Calculated properties

Within PBEsol+DMFT, La2Fe17 (R-3m) (-1% biaxial strain in the (0001) plane) is found to have a computed Eg of 0.00 eV. Within PBEsol, FeAg12In3 (P4/mmm) is found to have an electronic density of states near the Fermi level (within about 0.4 eV) of 0.472 states/eV per atom, a spin polarization ratio near the Fermi energy of -39.65 % and a largest on-site spin moment of 3.033 μ_B.